First-principles data

According to r²SCAN-L, La8GeP3Te4 (R-3m) has a near-Fermi-level density of states (DOS, window half-width ≈ 0.4 eV) of 0.391 states/eV per atom.